Simulation summary

SrInSn (Pnma) | WC | density of electronic states g(E) within roughly 0.4 eV on either side of the Fermi level 0.386 states/eV per atom